Calculated properties

formula	symmetry	case	functional	density of states within about 0.4 eV of the Fermi level [states/eV per atom]
TaNiSi	R-3m	Ge substituting for Si, 1 in 8	r2SCAN+SOC	0.506
Ga<sub>4</sub>Zr<sub>5</sub>	P6<sub>3</sub>/mcm	substitutional Hg impurity at the Ga site (8-fold site), 1 out of 16	PBEsol	0.889